DFT results

| compound | space group | method | N(E) within ~0.4 eV of E_F [states/eV per atom] |
|---|---|---|---|
| Pd3Se8 | R-3 | DFT (r2SCAN) | 0.542 |
| h-ditungsten trinitride | - | DFT (LDA) | 0.407 |